Calculated properties

Compound; Symmetry; Method; Remark; p-type pinning energy E_pin(p) − E_VBM [eV]; n-type pinning energy below the conduction band minimum [eV]
NaAgZnF4; Imma; r²SCAN with HSE06 band edges; only lower bounds; 0.56; 1.72